Formula; Space group; Case; Functional; Remark; Result
gray antimony (Sb); -; -; revPBE; doubtful; density of states within about 0.4 eV of the Fermi level 0.180 states/eV per atom
RuCo6Ni; Pm; -; PBEsol; doubtful; density of states within about 0.2 eV of the Fermi level 1.359 states/eV per atom
Sn2ZnS3; P3m1; -; MS2; doubtful: it includes the strain energy of another functional's geometry; energy of formation -0.40 eV per atom
SnGe3Se4; Pm; -; rev-vdW-DF2; -; "lattice constant b 3.956 Å; lattice constant c 11.18 Å; density 5.519 g/cm³; mean distance to the nearest neighbour 2.615 Å; β of the conventional cell 90.35 °; longest distance from Sn to its first shell of neighbours 2.807 Å"
Pb2HfRuO6; I4mm; -; MACE-MPA-0 (machine-learned potential); -; lowest optical phonon at the zone centre (negative if imaginary) -106.8 cm⁻¹
Zr4Ta3N7; C2/m; -; PBEsol; -; mean distance from the Ta site to its 6 nearest neighbours 2.214 Å
La2Y2Lu2O9; P3m1; -; MACE-MPA-0 (machine-learned potential); -; lowest optical phonon at the zone centre (negative if imaginary) 42.25 cm⁻¹
TaSiC2; P3m1; P3m1 order with 38% unlike pairs; PET-OMat-S (machine-learned potential); -; energy relative to the P3m1 order with 25% unlike pairs 40.62 meV/atom
Hf3ZrS6Se2; Cm; -2.4% biaxial strain in the (100) plane; PBE+D3(BJ); -; "longest distance from Hf to its first shell of neighbours 2.639 Å; strain normal to the (100) plane 0.859 %"
BaCl2; Pnma; -1.5% biaxial strain in the (100) plane; MACE-MPA-0 (machine-learned potential); -; "energy relative to the unstrained cell 2.121 meV/atom; mean in-plane stress, positive in tension -0.757 GPa"
TiMoN2; P-3m1; -; PBEsol; -; density of states within about 0.4 eV of the Fermi level 0.359 states/eV per atom
FeMnCuNi; Pmmm; -; MACE-MPA-0 (machine-learned potential); not the ground state; bulk modulus 151 GPa